DFT results

r2SCAN+rVV10 run on a free-standing (100) film of 6 cation layers cut from monoclinic (P21/c) HfO2, 1×2 cell, bare (remark: this method missed its lab check) finished: change from the bulk in the spacing between cation layers 1 and 2 (counted from the surface, mean of both faces) = -2.2 %, change from the bulk in the spacing between cation layers 2 and 3 (counted from the surface, mean of both faces) = 0.2 %, change from the bulk in the spacing between cation layers 3 and 4 (counted from the surface, mean of both faces) = -0.2 %
RPBE on r2SCAN geometries run on V (space group Im-3m), slip by 1/2[1-11] on (110), under 3% tensile strain along the plane's normal, counting the work against that constant stress (remark: not checked against measurements) finished: unstable stacking fault energy (relaxed only along the normal) = 588 mJ/m²
HSE06 on r2SCAN geometries run on a-In-Zn-O (cation ratio In:Zn = 5:1), O atom (bonded to 4 In; 3.15 Å from the defect) at an O vacancy (charge 0; the missing O was bonded to 4 In; nearest metals In at 2.1 Å, In at 2.2 Å, In at 2.6 Å, In at 2.7 Å and Zn at 3.3 Å) (remark: such values missed their lab check; a learned potential made the glass; the structure isn't a minimum in HSE06) finished: quadrupole coupling C_Q of ¹⁷O = 2.71 MHz
transition-state theory on HSE06-D3(BJ)//r2SCAN+rVV10 run on amorphous TiO2 with 4.1 OH per nm², reaction O-[C4H12NSi]* + Ru(EtCp)2 → O-Ru(EtCp)* + [C4H12NSi]EtCp* (Ru(EtCp)2 = bis(ethylcyclopentadienyl)ruthenium) at a full inhibitor layer of bis(dimethylamino)dimethylsilane (bound by SiMe2(NMe2)2 + H* → SiC4H12N* + C2H7N; 2.0 per nm²), 1.46 nm² cell, gas at 10 Pa (remark: not checked against measurements; one patch of a glass that a learned potential made; with estimated vibrations) finished: log10 of the rate constant of the reaction from the adsorbed state in s⁻¹ (250 °C) = -22.2
non-spin-polarized r2SCAN+rVV10//rev-vdW-DF2 run on cleavage of adsorbed Al(C2H5)Cl into adsorbed Al(C2H5) and Cl on RuAl(100) (remark: the same calculation in rev-vdW-DF2 missed its lab check; these minima needn't be the lowest) finished: forward barrier from the local minimum just before the transition state = 0.730 eV, reverse barrier from the local minimum just after the transition state = 0.076 eV
RPBE run on interstitial F at the coincidence interface of Al-terminated θ-CuAl2(001) with TiN(001), one solute atom per 0.72 nm², matched at 1:4 surface cells, rotated by 0°, TiN strained by 0.3% and 0.3% (remark: not checked against measurements; an idealized interface, with no sites tried inside the TiN) finished: segregation energy from an interstitial site in bulk CuAl2 (negative if bound) (most stable site) = -0.79 eV
ωB97M-V//ωB97X-D3(BJ) run on gas-phase dissociative electron attachment e⁻ + hfac → CF3C(O)CHCO⁻ + CF3, parent molecule: the neutral radical of the hexafluoroacetylacetonato ligand (remark: not checked against measurements) finished: thermochemical threshold energy at 0 K = -0.17 eV
r2SCAN+rVV10 run on slab model of the monoclinic ZrO2 (010) surface (P21/c, free-standing, 3 cation layers), bare (remark: this method missed its lab check; it may have no barrier to the lower form; only metastable) finished: change from the bulk in the spacing between cation layers 1 and 2 (counted from the surface, mean of both faces) = 0.1 %
LAK on r2SCAN geometries run on amorphous phase of InGaZnO4 (3 K/ps quench), Ga atom (bonded to 4 O; 3.39 Å from the defect) at interstitial H (charge -1; as H on metal; nearest metals Zn at 1.8 Å, In at 2.0 Å, Zn at 2.1 Å, Ga at 3.1 Å and Ga at 3.4 Å) (remark: such values missed their lab check; a learned potential made the glass; usually not the lowest form at this charge; includes a lasting rearrangement of the glass) finished: quadrupole coupling C_Q of ⁷¹Ga = -16.1 MHz
transition-state theory on ωB97M(2)//PBE0-D3(BJ) run on gas-phase reaction AlH3(NEtMe2) + H2O → AlH2(OH)(NEtMe2) + H2 (remark: not checked against measurements; the barrier from the reactants' complex may be much higher) finished: log10 of the rate per molecule in s⁻¹ under 100 Pa of the co-reactant (200 °C) = -2.2, log10 of the rate per molecule in s⁻¹ under 100 Pa of the co-reactant (300 °C) = -1.5, log10 of the rate per molecule in s⁻¹ under 100 Pa of the co-reactant (400 °C) = -0.9
transition-state theory on rev-vdW-DF2//r2SCAN+rVV10 run on amorphous WO3 with 4.1 OH per nm² (a model of tungsten's native oxide), ethanol adsorbed, 1.46 nm² cell, gas at 10 Pa (remark: not checked against measurements; one patch of a glass that a learned potential made) finished: log10 of the equilibrium fractional coverage by the intact molecule, ignoring reactions (250 °C) = -5.9
HSE06 + Boltzmann transport with a constant mean free path run on Pt5CdAs (platinum cadmium arsenide) (space group P4/mmm), r2SCAN structure (remark: the same calculation in r2SCAN missed its lab check) finished: ordinary weak-field Hall coefficient at 295 K (negative if electron-like) (field along a) = 5.21 ×10⁻¹⁰ m³/C, ordinary weak-field Hall coefficient at 295 K (negative if electron-like) (field along c) = 3.80 ×10⁻¹⁰ m³/C, ordinary weak-field Hall coefficient at 295 K (negative if electron-like) (averaged over directions) = 4.74 ×10⁻¹⁰ m³/C
r2SCAN + T-matrix and Boltzmann transport run on zinc-blende GeSi, Mn atom occupying a Ge lattice site, ordered model, neutral, 3 unpaired electrons, 1e20 defects/cm³ (remark: this method missed its lab check; leaves out scattering by the defect's spin or reorientation; rough, as its electronic state depends on the k-points; the real, disordered material conducts heat much less well) finished: mean phonon-defect scattering rate from the mass change alone (0.5 THz) = 0.00057 ns⁻¹, mean phonon-defect scattering rate from the mass change alone (1 THz) = 0.0096 ns⁻¹, mean phonon-defect scattering rate from the mass change alone (1.5 THz) = 0.055 ns⁻¹, mean phonon-defect scattering rate from the mass change alone (2 THz) = 0.22 ns⁻¹, mean phonon-defect scattering rate from the mass change alone (3 THz) = 2.9 ns⁻¹, mean phonon-defect scattering rate from the mass change alone (4 THz) = 7.5 ns⁻¹
transition-state theory with Eckart tunneling on PBE0-D3(BJ)//ωB97X-D3(BJ) run on gas-phase ligand-exchange reaction GaF3 + BH3 → GaHF2 + BH2F (remark: not checked against measurements; in ωB97M-V at 300 °C it's limited by collisions, so only an upper bound; overstated, as the saddle lies below the reactants) finished: log10 of the rate constant in cm³ molecule⁻¹ s⁻¹ (100 °C, high-pressure limit) = -9.2, log10 of the rate constant in cm³ molecule⁻¹ s⁻¹ (200 °C, high-pressure limit) = -9.2, log10 of the rate constant in cm³ molecule⁻¹ s⁻¹ (300 °C, high-pressure limit) = -9.1, log10 of the rate constant in cm³ molecule⁻¹ s⁻¹ (400 °C, high-pressure limit) = -9.1
PBEsol run on anatase TiO2 supercell of 16 formula units with 1 Y and 1 Ta substituting for Ti, lowest arrangement found, stress-free, space group P1, the ideal anatase cell's axes a ≤ b (remark: not checked against measurements; includes local shifts around the defects) finished: mean polar displacement of Ti along a = 0.012 Å, mean polar displacement of Ti along b = 0.008 Å, mean polar displacement of Ti along c = 0.003 Å
r2SCAN+rVV10 run on P42/nmc tetragonal ZrO2 containing 6.25% indium and 6.25% niobium on the metal sites, stress-free, one quasi-random Zr28In2Nb2O64 cell (remark: not checked against measurements) finished: Hill bulk modulus = 188 GPa, Hill shear modulus = 61 GPa
optB88-vdW//rev-vdW-DF2 run on bromine-assisted abstraction H2O* + Br* → HBr* + OH* on Mo(110) precovered with 6.2 Br per nm², 1.12 nm² cell (remark: the same calculation in rev-vdW-DF2 missed its lab check on clean surfaces' barriers; the barrier may be too high, as the path starts above the reactants' lowest state; the saddle is mainly another motion than the bond's breaking) finished: activation barrier from the separately adsorbed reactants = 1.63 eV, reverse activation barrier from the separately adsorbed products = 0.59 eV, energy of the transition state less that on the clean surface, both relative to the gas = 0.60 eV
r2SCAN run on Be-doped GaAs (F-43m, 6.9×10²⁰ cm⁻³, 3.12% of Ga sites substituted), periodic array of neutral dopants, at the undoped r2SCAN lattice, no spin-orbit coupling (remark: the same calculation in HSE06 missed its lab check) finished: theoretical change in the band gap (undoped host with as many holes in jellium) = 0.006 eV, rise of the absorption edge (undoped host with as many holes in jellium) = 0.422 eV, optical effective mass (undoped host with as many holes in jellium) = 0.411 m_e, unscreened plasma energy (undoped host with as many holes in jellium) = 1.52 eV
HSE06-D3(BJ)//r2SCAN+rVV10 with a ωB97M-V cluster correction run on otherwise Cl-passivated Si(001)-(2 × 1) surface, reaction SnCl2(g) → SnCl2* (addition to dangling bonds; the Sn atom bridges the two sites) at the two atoms of one dimer (bare Si and bare Si), 2.36 nm² cell (remark: not checked against measurements) finished: reaction energy (from the separated reactants to the product) = -1.16 eV
B2GP-PLYP-D3(BJ)//ωB97X-D3(BJ) run on gas-phase dissociative ionization e⁻ + InH2(OiPr) → InH2 + OiPr⁺ (rearranged) + 2 e⁻ (remark: not checked against measurements) finished: thermochemical threshold energy at 0 K = 9.07 eV
transition-state theory on optB88-vdW//r2SCAN+rVV10 run on bare (110) face of tungsten, HfI4 adsorbed on a full inhibitor layer of butylphosphonic acid (bound by BuPO3H2 → PC4H10O3* + ½ H2; 5.4 per nm²), less one molecule per cell,, 1.48 nm² cell, gas at 10 Pa (remark: not checked against measurements; the reference layer relaxed to a lower form; with estimated vibrations) finished: log10 of the equilibrium fractional coverage by the intact molecule, ignoring reactions (250 °C) = -7.5
r2SCAN run on amorphous In-Ga-Zn oxide (In:Ga:Zn = 2:1:3), In atom (bonded to 6 O; 2.81 Å from the defect) at interstitial H (charge +1; as a hydroxyl; nearest metals Zn at 2.4 Å, Zn at 2.4 Å, In at 2.7 Å, In at 2.8 Å and In at 2.8 Å) (remark: such values missed their lab check, which had only other elements; a learned potential made the glass) finished: quadrupole coupling C_Q of ¹¹⁵In = -347 MHz, field-gradient asymmetry η = 0.26
r2SCAN run on a-In-Zn-O (cation ratio In:Zn = 1:3), O atom (bonded to 1 In and 2 Zn; 3.60 Å from the defect) at interstitial H (charge +1; as a hydroxyl; nearest metals Zn at 2.5 Å, In at 2.6 Å, Zn at 2.6 Å, Zn at 2.6 Å and Zn at 2.6 Å) (remark: such values missed their lab check; a learned potential made the glass) finished: quadrupole coupling C_Q of ¹⁷O = 4.79 MHz, field-gradient asymmetry η = 0.44
ωB97M-V//r2SCAN+rVV10 run on bare wurtzite ZnO(10-10), reaction Zn* + 2 HCl(g) + THF(g) → Zn vacancy holding 2 H + ZnCl2(THF)(g) at a top Zn atom (originally bonded to 3 O), 1.34 nm² cell (remark: not checked against measurements) finished: overall reaction energy per atom removed = -2.06 eV
r2SCAN run on α-Al2O3, P atom occupying an Al lattice site, charge 0 finished: Bader charge of O (mean over 3 atoms 1.7 Å from the defect's centre) = -1.61 e, Bader charge of O (mean over 3 atoms 2.4 Å from the defect's centre) = -1.61 e, Bader charge of Al (one atom 2.8 Å from the defect's centre) = 2.52 e, Bader charge of Al (mean over 3 atoms 2.9 Å from the defect's centre) = 2.51 e, Bader charge of O (mean over 3 atoms 3.1 Å from the defect's centre) = -1.67 e, Bader charge of Al (mean over 2 atoms 3.2 Å from the defect's centre) = 2.51 e
r2SCAN run on Al6Re intermetallic (space group Cmcm), Al interstitial, Al-Al dumbbell on Al's site, oriented about ⟨1-12⟩ finished: relaxation volume (112-site supercell) = 8.1 Å³
LAK on r2SCAN geometries run on amorphous mixed oxide of indium, gallium and zinc in the atomic proportions 2:1:1, O atom (bonded to 2 In and 2 Zn; to 3 In and 1 Zn without the defect; 3.01 Å from the defect) at an O vacancy holding two H (charge 0; as two H on metals; the missing O was bonded to 3 In and 1 Zn; nearest metals In at 2.0 Å, In at 2.2 Å, In at 2.3 Å, Zn at 3.1 Å and Ga at 3.6 Å) (remark: such values missed their lab check; a learned potential made the glass) finished: quadrupole coupling C_Q of ¹⁷O = -2.57 MHz
r2SCAN+rVV10 run on one Au atom on free-standing pristine graphene, where it lands, in a periodic sheet of 72 atoms finished: work function (on the atom's side) = 4.62 eV
B2GP-PLYP-D3(BJ)//ωB97X-D3(BJ) run on the gas-phase dissociative electron attachment e⁻ + SnF3(OH) → SnF3⁻ + OH (remark: not checked against measurements) finished: thermochemical threshold energy at 0 K = -0.57 eV
r2SCAN + SOC run on AgMo6Se8 Chevrel phase, r2SCAN structure finished: product ρλ of resistivity and mean free path (constant mean free path, along a) = 42.3 ×10⁻¹⁶ Ω m², product ρλ of resistivity and mean free path (constant mean free path, along c) = 38.3 ×10⁻¹⁶ Ω m², product ρλ of resistivity and mean free path (constant mean free path, from the conductivity's mean over directions) = 40.9 ×10⁻¹⁶ Ω m²
PBE0-D3(BJ)//ωB97X-D3(BJ) run on the gas-phase dissociative electron attachment e⁻ + SiMe(OMe) → SiMe⁻ + OCH3 (remark: not checked against measurements) finished: thermochemical threshold energy at 0 K = 3.57 eV
r2SCAN on HSE06 geometries run on wurtzite GaN (space group P63mc), Mn on Ga's site, charge +2, spin 1, about C3v symmetry finished: net spin on all the Ga atoms = 0.12 electrons, net spin on all the Mn atoms = 1.99 electrons, net spin on all the N atoms = -0.11 electrons